Pt2MgGa2 (space group Cm)
functional: PBEsol
mean atomic volume: 16.7 Å^3/atom

MgZr<sub>3</sub>Ti<sub>2</sub> (space group #123), (110)-oriented surface, d<sub>slab</sub> = 4.3 Å
functional: r²SCAN
⟨d<sub>NN</sub>⟩: 2.814 angstrom
separation of the film's two opposite outermost atomic planes: 2.079 angstrom
minimum distance between any two atoms: 2.726 angstrom

BaSc<sub>2</sub>S<sub>3</sub> (space group #164)
functional: HSE06
D(E) averaged from about 0.2 eV below to about 0.2 eV above E<sub>F</sub>: 0.387 states/eV per atom

Hf<sub>2</sub>ZnC (space group #194), carbon-site phosphorus (P<sub>C</sub>), 1 of 8 replaced
functional: HSE06
D(E) averaged from about 0.4 eV below to about 0.4 eV above E<sub>F</sub>: 0.419 states/eV per atom